DFT results

PBEsol run on ZrAgInSn in Pmmm finished: average volume per atom = 20 Å³/atom
r2SCAN run on Nb2Ru in P-3m1 finished: average volume per atom = 16 Å³/atom